Relaxed structures from a DFT study of the reaction O-Mn(EtCp)* + NH3 → O-Mn(NH2)* + EtCpH (co-reactant's ligand exchange; following O-H* + Mn(EtCp)2 → O-Mn(EtCp)* + EtCpH; the grafted Mn is bonded to one O and one OH of the surface) on α-cristobalite SiO2(101) with 4.9 single silanols per nm²

They can include metastable forms and reference structures, such as a clean host or a free molecule. Learned potentials proposed many of the starting structures, and made any amorphous part.

A slab (C7H27MnNO64Si32, net moment 1 μB), relaxed in r2SCAN+rVV10 with the first 40 atoms held:
132
Lattice="12.8567 0 0 -2.0524 12.6918 0 0 0 25" pbc="T T F"
H 7.08 2.814 6
H 3.353 5.987 6
H -0.375 9.16 6
H 8.755 12.333 6
H 1.73 0.184 6.474
H 10.859 3.357 6.474
H 7.132 6.53 6.474
H 3.405 9.703 6.474
O 5.86 1.102 7.332
O 2.133 4.275 7.332
O 11.262 7.448 7.332
O 7.535 10.621 7.332
Si 6.589 2.542 7.355
Si 2.862 5.715 7.355
Si -0.866 8.888 7.355
Si 8.264 12.061 7.355
Si 2.254 0.294 7.843
O 9.266 0.518 7.774
Si 11.383 3.467 7.843
O 5.539 3.691 7.774
Si 7.656 6.64 7.843
O 1.812 6.864 7.774
Si 3.929 9.813 7.843
O 10.942 10.037 7.774
O 0 2.816 7.898
O 9.129 5.989 7.898
O 5.402 9.162 7.898
O 1.675 12.335 7.898
Si 5.232 0.017 8.345
O 2.383 1.84 8.29
Si 1.505 3.19 8.345
O 11.512 5.013 8.29
Si 10.634 6.363 8.345
O 7.785 8.186 8.29
Si 6.907 9.536 8.345
O 4.058 11.358 8.29
O 7.806 2.577 8.414
O 4.078 5.75 8.414
O 0.351 8.923 8.414
O 9.48 12.096 8.414
Si 9.103 1.718 8.854
O 10.406 2.674 8.865
Si 5.376 4.89 8.859
O 6.68 5.845 8.865
Si 1.651 8.071 8.861
O 2.96 9.015 8.861
Si 10.78 11.239 8.852
O -0.778 12.197 8.862
O 5.298 0.673 9.808
O 1.51 3.824 9.829
O 10.638 6.99 9.832
O 6.929 10.17 9.825
O 10.577 10.666 10.348
O 8.906 1.142 10.353
O 5.173 4.328 10.365
O 1.461 7.559 10.385
O 1.726 11.686 11.127
Si 4.556 0.405 11.209
O 5.474 8.49 11.242
O -0.032 2.228 11.251
Si 0.82 3.608 11.267
O 9.145 5.359 11.264
Si 9.948 6.768 11.268
Si 6.24 9.919 11.254
O 3.538 1.634 11.464
O -0.139 4.864 11.598
O 8.943 7.992 11.589
O 5.2 11.119 11.561
Si 9.34 1.356 11.899
Si 5.59 4.513 11.921
Si 1.886 7.822 11.932
Si 11.054 10.905 11.88
O -0.332 10.326 12.139
O 10.808 0.764 12.188
O 7.075 3.947 12.196
O 3.35 7.198 12.219
O -1.718 12.482 12.227
O 9.433 2.923 12.274
O 5.661 6.074 12.329
O 2 9.371 12.346
O 5.712 0.449 12.357
Si 12.357 1.157 12.385
O 1.973 3.562 12.403
Si 8.628 4.316 12.401
O 11.097 6.79 12.408
Si 4.914 7.5 12.408
O 7.389 9.972 12.393
Si 1.207 10.798 12.415
Si 3.286 2.657 12.692
Si 8.724 9.12 12.733
Si 4.959 12.245 12.694
O 8.28 0.548 12.828
O 4.55 3.669 12.841
Si -0.407 5.97 12.752
O 9.989 10.119 12.822
O 0.823 7.013 12.858
O 1.479 11.679 13.709
O 5.211 8.223 13.846
H 3.116 0.786 13.909
O -0.24 1.816 13.855
O 8.883 4.987 13.866
O 2.983 1.762 14.019
H 6.134 8.184 14.139
O 4.627 11.472 14.112
H 0.669 1.737 14.175
H 9.8 4.966 14.175
O -0.738 5.226 14.165
O 8.379 8.4 14.157
H 4.934 10.555 14.17
H -0.346 4.359 14.315
H 8.779 7.542 14.33
H 5.204 1.042 14.655
H -0.203 9.26 14.654
H 2.298 8.315 15
H -0.685 11.693 15.12
Mn 2.619 11.223 15.287
H 10.748 10.673 15.373
N 5.101 0.55 15.538
C 2.312 9.116 15.725
C -0.222 9.655 15.674
C -1.105 10.897 15.737
H 5.977 0.644 16.04
H 4.395 1.062 16.055
C 1.184 9.865 16.145
H -0.668 8.862 16.289
H 4.465 9.239 16.263
C 3.458 9.609 16.396
H -1.196 11.268 16.759
C 1.638 10.86 17.065
C 3.061 10.687 17.233
H 1.014 11.561 17.6
H 3.699 11.241 17.908

A slab (C7H27MnNO64Si32, net moment 5 μB), relaxed in r2SCAN+rVV10 with the first 40 atoms held:
132
Lattice="12.8567 0 0 -2.0524 12.6918 0 0 0 25" pbc="T T F"
H 7.08 2.814 6
H 3.353 5.987 6
H -0.375 9.16 6
H 8.755 12.333 6
H 1.73 0.184 6.474
H 10.859 3.357 6.474
H 7.132 6.53 6.474
H 3.405 9.703 6.474
O 5.86 1.102 7.332
O 2.133 4.275 7.332
O 11.262 7.448 7.332
O 7.535 10.621 7.332
Si 6.589 2.542 7.355
Si 2.862 5.715 7.355
Si -0.866 8.888 7.355
Si 8.264 12.061 7.355
Si 2.254 0.294 7.843
O 9.266 0.518 7.774
Si 11.383 3.467 7.843
O 5.539 3.691 7.774
Si 7.656 6.64 7.843
O 1.812 6.864 7.774
Si 3.929 9.813 7.843
O 10.942 10.037 7.774
O 0 2.816 7.898
O 9.129 5.989 7.898
O 5.402 9.162 7.898
O 1.675 12.335 7.898
Si 5.232 0.017 8.345
O 2.383 1.84 8.29
Si 1.505 3.19 8.345
O 11.512 5.013 8.29
Si 10.634 6.363 8.345
O 7.785 8.186 8.29
Si 6.907 9.536 8.345
O 4.058 11.358 8.29
O 7.806 2.577 8.414
O 4.078 5.75 8.414
O 0.351 8.923 8.414
O 9.48 12.096 8.414
Si 9.104 1.719 8.851
O 10.406 2.675 8.865
Si 5.376 4.891 8.858
O 6.68 5.845 8.865
Si 1.651 8.07 8.863
O 2.959 9.016 8.861
Si 10.777 11.238 8.851
O -0.777 12.193 8.863
O 5.299 0.657 9.818
O 1.515 3.817 9.833
O 10.643 6.995 9.829
O 6.933 10.169 9.826
O 8.907 1.141 10.348
O 10.545 10.668 10.342
O 5.179 4.324 10.362
O 1.466 7.558 10.387
O 1.729 11.664 11.14
Si 4.564 0.38 11.222
O 5.476 8.487 11.235
O 0 2.195 11.252
Si 0.836 3.584 11.275
O 9.162 5.349 11.253
Si 9.96 6.761 11.266
Si 6.247 9.912 11.254
O 3.55 1.61 11.49
O -0.136 4.827 11.616
O 8.946 7.975 11.596
O 5.214 11.116 11.567
Si 9.357 1.355 11.887
Si 5.611 4.511 11.913
Si 1.895 7.804 11.937
Si 11.041 10.88 11.87
O -0.35 10.268 12.072
O 10.821 0.746 12.164
O 7.095 3.939 12.183
O 3.364 7.189 12.213
O -1.706 12.45 12.241
O 9.461 2.92 12.265
O 5.683 6.072 12.318
O 5.707 0.406 12.385
Si 12.37 1.13 12.381
O 1.992 3.54 12.41
Si 8.648 4.308 12.392
O 11.113 6.778 12.4
Si 4.927 7.494 12.405
O 1.994 9.352 12.366
O 7.391 9.957 12.397
Si 1.167 10.762 12.399
Si 3.316 2.653 12.704
Si 8.722 9.102 12.741
Si 4.985 12.241 12.702
O 8.29 0.563 12.819
O 4.574 3.671 12.838
Si -0.4 5.949 12.756
O 9.986 10.101 12.826
O 0.841 6.976 12.853
O 1.352 11.624 13.72
O 5.226 8.213 13.842
H 3.124 0.806 13.934
O -0.251 1.793 13.853
O 8.898 4.979 13.857
O 3.059 1.782 14.058
O 4.704 11.483 14.137
H 0.646 1.709 14.2
H 9.814 4.961 14.168
O -0.75 5.222 14.173
H 6.141 8.152 14.152
O 8.375 8.384 14.165
H 5.051 10.582 14.221
H -0.343 4.367 14.348
H 8.785 7.532 14.347
H 0.019 8.848 14.688
H 5.275 1.327 15.001
H 2.648 8.25 15.064
H -0.843 11.122 15.323
Mn 2.586 11.325 15.271
H 10.759 9.887 15.478
C -0.078 9.138 15.74
N 5.182 0.73 15.818
C 2.515 9 15.831
C -1.139 10.225 15.874
H 6.068 0.74 16.312
H -0.421 8.235 16.26
C 1.272 9.525 16.268
H 4.499 1.186 16.413
H 4.609 9.371 16.516
C 3.555 9.6 16.592
H -1.291 10.504 16.919
C 1.554 10.472 17.288
C 2.958 10.506 17.499
H 0.822 11.05 17.835
H 3.477 11.111 18.231

A slab (C7H27MnNO64Si32, net moment 1 μB), relaxed in r2SCAN+rVV10 with the first 40 atoms held:
132
Lattice="12.8567 0 0 -2.0524 12.6918 0 0 0 25" pbc="T T F"
H 7.08 2.814 6
H 3.353 5.987 6
H -0.375 9.16 6
H 8.755 12.333 6
H 1.73 0.184 6.474
H 10.859 3.357 6.474
H 7.132 6.53 6.474
H 3.405 9.703 6.474
O 5.86 1.102 7.332
O 2.133 4.275 7.332
O 11.262 7.448 7.332
O 7.535 10.621 7.332
Si 6.589 2.542 7.355
Si 2.862 5.715 7.355
Si -0.866 8.888 7.355
Si 8.264 12.061 7.355
Si 2.254 0.294 7.843
O 9.266 0.518 7.774
Si 11.383 3.467 7.843
O 5.539 3.691 7.774
Si 7.656 6.64 7.843
O 1.812 6.864 7.774
Si 3.929 9.813 7.843
O 10.942 10.037 7.774
O 0 2.816 7.898
O 9.129 5.989 7.898
O 5.402 9.162 7.898
O 1.675 12.335 7.898
Si 5.232 0.017 8.345
O 2.383 1.84 8.29
Si 1.505 3.19 8.345
O 11.512 5.013 8.29
Si 10.634 6.363 8.345
O 7.785 8.186 8.29
Si 6.907 9.536 8.345
O 4.058 11.358 8.29
O 7.806 2.577 8.414
O 4.078 5.75 8.414
O 0.351 8.923 8.414
O 9.48 12.096 8.414
Si 9.106 1.72 8.847
Si 10.777 11.236 8.847
O 10.41 2.674 8.866
Si 5.379 4.893 8.854
O 6.681 5.848 8.864
Si 1.65 8.067 8.854
O 2.956 9.017 8.862
O -0.78 12.195 8.866
O 5.245 0.648 9.834
O 1.516 3.809 9.835
O 10.674 7.015 9.819
O 6.935 10.174 9.825
O 8.912 1.146 10.343
O 10.547 10.638 10.328
O 5.207 4.326 10.359
O 1.459 7.497 10.354
O 9.271 5.307 11.215
O 5.501 8.502 11.248
O 1.74 11.677 11.237
Si 4.595 0.384 11.293
O 0.112 2.171 11.349
Si 0.898 3.586 11.302
Si 10.013 6.745 11.257
Si 6.281 9.919 11.272
O -0.118 4.794 11.644
O 8.961 7.917 11.605
O 5.263 11.121 11.617
O 3.604 1.615 11.657
Si 11.084 10.802 11.844
Si 9.42 1.34 11.865
Si 5.715 4.535 11.884
Si 1.956 7.726 11.881
O -0.31 10.166 12.006
O 10.881 0.683 12.071
O 7.192 3.927 12.11
O 3.419 7.078 12.102
O -1.658 12.368 12.241
O 9.57 2.9 12.259
O 5.812 6.098 12.273
O 2.079 9.277 12.276
O 5.779 0.388 12.402
Si 12.423 1.049 12.373
O 2.084 3.619 12.398
Si 8.741 4.282 12.358
O 11.169 6.783 12.389
Si 4.957 7.465 12.375
O 7.449 9.93 12.39
Si 1.202 10.649 12.394
Si 8.757 9.052 12.745
O 8.37 0.588 12.83
Si 3.412 2.768 12.776
Si -0.357 5.944 12.758
O 0.912 6.935 12.844
O 10.042 10.03 12.819
Si 5.069 12.254 12.758
O 4.693 3.742 12.853
O 8.964 4.976 13.819
O 5.115 8.144 13.848
O 1.338 11.363 13.797
O -0.189 1.675 13.869
H 9.872 4.953 14.152
O -0.719 5.271 14.201
H 6.018 8.235 14.179
O 8.434 8.345 14.177
O 4.965 11.577 14.234
O 3.196 2.137 14.266
H 8.737 7.438 14.296
H 4.538 10.713 14.288
H 2.338 1.707 14.371
H -0.166 4.546 14.504
H 12.423 1.101 14.602
H 0.926 8.271 14.964
H -1.458 9.353 14.985
H -1.224 11.831 14.976
H 4.281 0.745 15.269
H 9.977 11.337 15.411
H 3.597 12.537 15.384
Mn 1.64 10.936 15.583
C 11.022 11.333 15.735
C 1.079 8.925 15.811
N 2.676 12.687 15.799
C -1.341 9.899 15.925
H 3.231 8.584 16.317
C 0.09 9.809 16.356
C 2.302 9.097 16.515
H 4.866 0.319 16.748
H 10.878 9.389 16.657
H -1.761 11.903 16.664
C 0.726 10.525 17.424
C 2.078 10.078 17.506
H 0.26 11.258 18.066
H 2.834 10.471 18.172

A slab (C7H27MnNO64Si32, net moment 3 μB), relaxed in r2SCAN+rVV10 with the first 40 atoms held:
132
Lattice="12.8567 0 0 -2.0524 12.6918 0 0 0 25" pbc="T T F"
H 7.08 2.814 6
H 3.353 5.987 6
H -0.375 9.16 6
H 8.755 12.333 6
H 1.73 0.184 6.474
H 10.859 3.357 6.474
H 7.132 6.53 6.474
H 3.405 9.703 6.474
O 5.86 1.102 7.332
O 2.133 4.275 7.332
O 11.262 7.448 7.332
O 7.535 10.621 7.332
Si 6.589 2.542 7.355
Si 2.862 5.715 7.355
Si -0.866 8.888 7.355
Si 8.264 12.061 7.355
Si 2.254 0.294 7.843
O 9.266 0.518 7.774
Si 11.383 3.467 7.843
O 5.539 3.691 7.774
Si 7.656 6.64 7.843
O 1.812 6.864 7.774
Si 3.929 9.813 7.843
O 10.942 10.037 7.774
O 0 2.816 7.898
O 9.129 5.989 7.898
O 5.402 9.162 7.898
O 1.675 12.335 7.898
Si 5.232 0.017 8.345
O 2.383 1.84 8.29
Si 1.505 3.19 8.345
O 11.512 5.013 8.29
Si 10.634 6.363 8.345
O 7.785 8.186 8.29
Si 6.907 9.536 8.345
O 4.058 11.358 8.29
O 7.806 2.577 8.414
O 4.078 5.75 8.414
O 0.351 8.923 8.414
O 9.48 12.096 8.414
Si 9.102 1.72 8.844
O 10.409 2.671 8.866
Si 5.378 4.891 8.855
O 6.68 5.847 8.864
Si 1.65 8.069 8.859
O 2.958 9.015 8.862
Si 10.777 11.239 8.85
O -0.777 12.193 8.865
O 5.298 0.642 9.825
O 1.529 3.796 9.842
O 10.669 7.005 9.824
O 6.922 10.162 9.832
O 8.874 1.147 10.334
O 10.545 10.673 10.344
O 5.197 4.317 10.357
O 1.452 7.544 10.376
O 9.233 5.312 11.217
O 1.759 11.653 11.19
Si 4.608 0.365 11.254
O 0.063 2.173 11.314
Si 0.898 3.562 11.305
Si 10 6.737 11.26
O 5.498 8.49 11.28
Si 6.272 9.912 11.284
O 3.592 1.591 11.54
O -0.087 4.796 11.643
O 8.965 7.925 11.608
O 5.252 11.115 11.629
Si 9.39 1.341 11.851
Si 5.674 4.511 11.894
Si 1.925 7.763 11.914
Si 11.061 10.842 11.868
O 10.847 0.672 12.019
O -0.325 10.221 12.032
O 7.159 3.922 12.13
O 3.386 7.117 12.138
O 9.544 2.9 12.246
O 5.75 6.071 12.294
O -1.691 12.402 12.3
O 5.751 0.372 12.405
Si 12.368 1.079 12.368
O 2.066 3.535 12.423
Si 8.711 4.279 12.358
O 11.153 6.753 12.395
Si 4.935 7.46 12.405
O 2.033 9.31 12.359
O 7.445 9.93 12.397
Si 1.187 10.704 12.395
Si 3.401 2.667 12.734
O 8.346 0.593 12.827
O 4.649 3.689 12.841
Si -0.363 5.928 12.765
Si 8.755 9.055 12.751
O 10.032 10.043 12.831
Si 5.054 12.252 12.764
O 0.876 6.959 12.86
O 12.52 1.772 13.839
O 8.944 4.968 13.821
O 1.29 11.536 13.752
O 5.106 8.117 13.884
H 3.019 0.895 13.98
O 3.244 1.834 14.127
H 9.856 4.947 14.144
O -0.71 5.22 14.193
H 6.009 8.266 14.19
O 8.445 8.341 14.182
H 8.716 7.421 14.278
O 4.964 11.599 14.251
H -0.263 4.39 14.389
H 4.351 10.853 14.37
H 12.564 1.183 14.596
H 1.153 8.379 14.855
H -1.255 9.296 14.912
H -1.231 11.784 15.09
H 4.547 0.954 15.307
H 5.882 0.013 15.544
Mn 1.848 11.129 15.508
H 10.02 11.125 15.478
C 1.292 9.02 15.714
C -1.797 11.179 15.805
N 4.921 0.175 15.851
C -1.188 9.781 15.89
H 3.461 8.77 16.182
C 0.24 9.764 16.343
C 2.52 9.258 16.379
H 11.071 9.167 16.573
H 4.935 0.454 16.825
H -1.766 11.682 16.774
C 2.229 10.223 17.392
C 0.817 10.507 17.384
H 0.302 11.182 18.049
H 2.946 10.642 18.085

A slab (C7H27MnNO64Si32, net moment 1 μB), relaxed in r2SCAN+rVV10 with the first 40 atoms held:
132
Lattice="12.8567 0 0 -2.0524 12.6918 0 0 0 25" pbc="T T F"
H 7.08 2.814 6
H 3.353 5.987 6
H -0.375 9.16 6
H 8.755 12.333 6
H 1.73 0.184 6.474
H 10.859 3.357 6.474
H 7.132 6.53 6.474
H 3.405 9.703 6.474
O 5.86 1.102 7.332
O 2.133 4.275 7.332
O 11.262 7.448 7.332
O 7.535 10.621 7.332
Si 6.589 2.542 7.355
Si 2.862 5.715 7.355
Si -0.866 8.888 7.355
Si 8.264 12.061 7.355
Si 2.254 0.294 7.843
O 9.266 0.518 7.774
Si 11.383 3.467 7.843
O 5.539 3.691 7.774
Si 7.656 6.64 7.843
O 1.812 6.864 7.774
Si 3.929 9.813 7.843
O 10.942 10.037 7.774
O 0 2.816 7.898
O 9.129 5.989 7.898
O 5.402 9.162 7.898
O 1.675 12.335 7.898
Si 5.232 0.017 8.345
O 2.383 1.84 8.29
Si 1.505 3.19 8.345
O 11.512 5.013 8.29
Si 10.634 6.363 8.345
O 7.785 8.186 8.29
Si 6.907 9.536 8.345
O 4.058 11.358 8.29
O 7.806 2.577 8.414
O 4.078 5.75 8.414
O 0.351 8.923 8.414
O 9.48 12.096 8.414
Si 9.107 1.722 8.847
O 10.408 2.678 8.863
Si 5.376 4.89 8.858
O 6.679 5.845 8.865
Si 1.65 8.068 8.857
O 2.957 9.016 8.863
Si 10.777 11.238 8.851
O -0.775 12.192 8.864
O 5.303 0.632 9.831
O 1.527 3.829 9.826
O 10.662 7.004 9.823
O 6.902 10.157 9.836
O 8.928 1.152 10.345
O 10.543 10.674 10.344
O 5.178 4.312 10.357
O 1.444 7.533 10.369
O 0.067 2.161 11.234
O 9.16 5.357 11.212
O 1.747 11.655 11.203
Si 4.601 0.363 11.253
Si 0.862 3.573 11.267
Si 9.969 6.761 11.252
O 5.469 8.503 11.303
Si 6.248 9.924 11.291
O 3.58 1.591 11.518
O -0.142 4.787 11.619
O 8.961 7.974 11.583
O 5.24 11.139 11.635
Si 9.396 1.387 11.875
Si 5.63 4.504 11.903
Si 1.894 7.751 11.912
Si 11.048 10.864 11.871
O 10.857 0.765 12.146
O -0.344 10.233 12.051
O 9.516 2.957 12.241
O 7.116 3.924 12.151
O 3.356 7.116 12.159
O 5.705 6.065 12.297
O 2.003 9.299 12.348
O -1.683 12.429 12.267
O 5.727 0.381 12.425
Si 12.407 1.122 12.374
O 2.024 3.553 12.395
Si 8.662 4.32 12.36
O 11.116 6.752 12.393
Si 4.905 7.464 12.42
O 7.423 9.949 12.402
Si 1.173 10.698 12.401
Si 3.34 2.66 12.705
Si 8.741 9.082 12.746
O 8.326 0.636 12.815
O 4.601 3.667 12.843
Si -0.404 5.915 12.753
O 0.84 6.942 12.846
O 10.008 10.082 12.835
Si 5.051 12.276 12.776
O -0.214 1.811 13.837
O 8.896 5.019 13.818
O 1.314 11.518 13.77
H 3.085 0.831 13.929
O 5.083 8.102 13.903
O 3.032 1.799 14.064
H 9.805 4.989 14.147
H 0.694 1.766 14.165
O -0.745 5.191 14.174
H 8.689 7.411 14.236
H 5.986 8.281 14.194
O 8.437 8.339 14.163
H -0.402 4.3 14.305
O 4.988 11.663 14.273
H 4.304 11.01 14.499
H -0.573 8.884 14.619
H 2.08 8.3 14.805
H 5.281 0.472 14.902
Mn 1.904 11.032 15.489
H -1.386 11.112 15.454
H 10.212 9.878 15.577
C 1.979 8.961 15.651
C -0.63 9.095 15.692
N 4.806 0.198 15.759
H 4.141 0.939 15.967
C 11.188 10.18 15.952
H -0.953 8.158 16.163
C 0.74 9.432 16.195
H 4.108 9.289 16.279
C 3.059 9.505 16.411
H 5.512 0.194 16.486
H 11.087 10.386 17.019
C 1.065 10.258 17.313
C 2.473 10.291 17.439
H 0.363 10.79 17.937
H 3.018 10.89 18.157

A slab (C7H27MnNO64Si32, net moment 3 μB), relaxed in r2SCAN+rVV10 with the first 40 atoms held:
132
Lattice="12.8567 0 0 -2.0524 12.6918 0 0 0 25" pbc="T T F"
H 7.08 2.814 6
H 3.353 5.987 6
H -0.375 9.16 6
H 8.755 12.333 6
H 1.73 0.184 6.474
H 10.859 3.357 6.474
H 7.132 6.53 6.474
H 3.405 9.703 6.474
O 5.86 1.102 7.332
O 2.133 4.275 7.332
O 11.262 7.448 7.332
O 7.535 10.621 7.332
Si 6.589 2.542 7.355
Si 2.862 5.715 7.355
Si -0.866 8.888 7.355
Si 8.264 12.061 7.355
Si 2.254 0.294 7.843
O 9.266 0.518 7.774
Si 11.383 3.467 7.843
O 5.539 3.691 7.774
Si 7.656 6.64 7.843
O 1.812 6.864 7.774
Si 3.929 9.813 7.843
O 10.942 10.037 7.774
O 0 2.816 7.898
O 9.129 5.989 7.898
O 5.402 9.162 7.898
O 1.675 12.335 7.898
Si 5.232 0.017 8.345
O 2.383 1.84 8.29
Si 1.505 3.19 8.345
O 11.512 5.013 8.29
Si 10.634 6.363 8.345
O 7.785 8.186 8.29
Si 6.907 9.536 8.345
O 4.058 11.358 8.29
O 7.806 2.577 8.414
O 4.078 5.75 8.414
O 0.351 8.923 8.414
O 9.48 12.096 8.414
Si 9.107 1.721 8.847
O 10.408 2.677 8.863
Si 5.376 4.89 8.857
O 6.679 5.845 8.865
Si 1.65 8.069 8.858
O 2.958 9.015 8.863
Si 10.776 11.238 8.851
O -0.775 12.191 8.864
O 5.309 0.633 9.831
O 1.528 3.826 9.828
O 10.663 7.005 9.823
O 6.906 10.154 9.836
O 8.924 1.153 10.345
O 10.535 10.678 10.344
O 5.179 4.309 10.355
O 1.444 7.537 10.372
O 0.064 2.158 11.234
O 9.162 5.358 11.213
O 1.758 11.646 11.191
Si 4.606 0.357 11.252
Si 0.863 3.567 11.269
Si 9.972 6.761 11.253
O 5.472 8.51 11.314
Si 6.254 9.93 11.293
O 3.579 1.582 11.516
O -0.137 4.784 11.623
O 8.965 7.975 11.586
O 5.25 11.151 11.625
Si 9.393 1.388 11.875
Si 5.632 4.503 11.899
Si 1.896 7.751 11.915
Si 11.05 10.864 11.868
O -0.341 10.232 12.028
O 10.854 0.76 12.141
O 7.118 3.924 12.15
O 9.519 2.957 12.24
O 3.358 7.116 12.157
O 5.706 6.064 12.291
O -1.682 12.428 12.27
O 5.724 0.375 12.431
Si 12.403 1.118 12.372
O 2.025 3.538 12.397
Si 8.664 4.32 12.359
O 11.12 6.75 12.392
Si 4.907 7.463 12.423
O 2.001 9.298 12.361
O 7.431 9.955 12.401
Si 1.173 10.7 12.393
Si 3.346 2.653 12.703
Si 8.746 9.085 12.748
O 8.323 0.642 12.819
O 4.604 3.664 12.839
Si -0.401 5.913 12.754
O 10.017 10.08 12.839
Si 5.054 12.275 12.779
O 0.843 6.939 12.85
O -0.229 1.811 13.836
O 8.896 5.018 13.819
O 1.282 11.525 13.757
H 3.047 0.828 13.933
O 5.079 8.087 13.912
O 3.069 1.797 14.072
H 9.806 4.991 14.146
H 0.671 1.755 14.183
O -0.742 5.19 14.176
H 8.68 7.409 14.232
H 5.976 8.298 14.197
O 8.441 8.341 14.165
H -0.407 4.295 14.302
O 5.001 11.633 14.263
H 4.26 11.031 14.483
H -0.569 8.97 14.611
H 5.014 0.766 14.844
H 2.046 8.27 14.851
Mn 1.99 11.143 15.467
H 10.183 9.793 15.645
H -1.47 11.086 15.632
N 4.959 0.266 15.728
C 1.966 8.942 15.691
C -0.629 9.092 15.698
H 5.913 0.132 16.047
C 11.146 10.105 16.048
H -0.905 8.104 16.086
C 0.73 9.435 16.225
H 4.091 9.238 16.284
H 4.471 0.876 16.377
C 3.05 9.489 16.41
H 11.038 10.212 17.129
C 1.043 10.304 17.288
C 2.473 10.374 17.381
H 0.337 10.841 17.903
H 3.025 10.962 18.101

A slab (C7H27MnNO64Si32, net moment 5 μB), relaxed in r2SCAN+rVV10 with the first 40 atoms held:
132
Lattice="12.8567 0 0 -2.0524 12.6918 0 0 0 25" pbc="T T F"
H 7.08 2.814 6
H 3.353 5.987 6
H -0.375 9.16 6
H 8.755 12.333 6
H 1.73 0.184 6.474
H 10.859 3.357 6.474
H 7.132 6.53 6.474
H 3.405 9.703 6.474
O 5.86 1.102 7.332
O 2.133 4.275 7.332
O 11.262 7.448 7.332
O 7.535 10.621 7.332
Si 6.589 2.542 7.355
Si 2.862 5.715 7.355
Si -0.866 8.888 7.355
Si 8.264 12.061 7.355
Si 2.254 0.294 7.843
O 9.266 0.518 7.774
Si 11.383 3.467 7.843
O 5.539 3.691 7.774
Si 7.656 6.64 7.843
O 1.812 6.864 7.774
Si 3.929 9.813 7.843
O 10.942 10.037 7.774
O 0 2.816 7.898
O 9.129 5.989 7.898
O 5.402 9.162 7.898
O 1.675 12.335 7.898
Si 5.232 0.017 8.345
O 2.383 1.84 8.29
Si 1.505 3.19 8.345
O 11.512 5.013 8.29
Si 10.634 6.363 8.345
O 7.785 8.186 8.29
Si 6.907 9.536 8.345
O 4.058 11.358 8.29
O 7.806 2.577 8.414
O 4.078 5.75 8.414
O 0.351 8.923 8.414
O 9.48 12.096 8.414
Si 9.104 1.719 8.851
O 10.406 2.674 8.865
Si 5.377 4.891 8.857
O 6.68 5.846 8.865
Si 1.652 8.07 8.863
O 2.959 9.016 8.861
Si 10.777 11.238 8.851
O -0.777 12.193 8.863
O 5.301 0.657 9.817
O 1.516 3.812 9.836
O 10.644 6.995 9.829
O 6.931 10.17 9.826
O 8.903 1.142 10.348
O 10.545 10.668 10.342
O 5.18 4.324 10.361
O 1.467 7.558 10.386
O 1.726 11.665 11.137
Si 4.564 0.379 11.22
O 5.477 8.487 11.235
O -0.002 2.193 11.255
Si 0.839 3.579 11.279
O 9.167 5.345 11.25
Si 9.962 6.759 11.266
Si 6.247 9.912 11.256
O 3.551 1.61 11.484
O -0.129 4.825 11.621
O 8.947 7.971 11.597
O 5.214 11.114 11.576
Si 9.354 1.353 11.887
Si 5.614 4.512 11.911
Si 1.896 7.804 11.936
Si 11.04 10.878 11.87
O -0.35 10.267 12.072
O 10.818 0.74 12.158
O 7.098 3.939 12.179
O 3.365 7.189 12.213
O -1.707 12.448 12.245
O 9.463 2.918 12.267
O 5.686 6.073 12.317
O 5.705 0.404 12.382
Si 12.365 1.126 12.381
O 1.992 3.527 12.417
Si 8.65 4.307 12.391
O 11.116 6.776 12.399
Si 4.928 7.494 12.405
O 1.996 9.354 12.363
O 7.393 9.954 12.397
Si 1.167 10.762 12.396
Si 3.325 2.65 12.702
Si 8.724 9.098 12.741
Si 4.981 12.243 12.706
O 8.288 0.563 12.821
O 4.574 3.675 12.836
Si -0.397 5.949 12.758
O 9.987 10.097 12.826
O 0.843 6.978 12.854
O 1.351 11.626 13.718
O 5.227 8.21 13.843
H 3.129 0.789 13.91
O -0.265 1.787 13.856
O 8.9 4.981 13.855
O 3.085 1.766 14.055
O 4.699 11.494 14.147
H 0.623 1.686 14.219
H 9.816 4.961 14.167
O -0.748 5.227 14.177
H 6.143 8.15 14.152
O 8.377 8.38 14.165
H 5.06 10.6 14.242
H 8.782 7.525 14.345
H -0.334 4.377 14.359
H -0.002 8.847 14.699
H 2.617 8.258 15.021
H -0.816 11.146 15.302
Mn 2.575 11.297 15.278
H 4.584 1.379 15.43
H 10.759 9.942 15.478
C -0.094 9.152 15.747
H 6.091 0.863 15.832
C 2.499 8.99 15.808
C -1.131 10.265 15.867
N 5.101 0.671 15.951
H -0.458 8.264 16.279
C 1.265 9.514 16.271
H 4.601 9.318 16.489
C 3.551 9.556 16.58
H 4.892 0.8 16.934
H -1.274 10.563 16.907
C 1.565 10.421 17.323
C 2.969 10.433 17.524
H 0.842 10.988 17.892
H 3.502 11.01 18.267
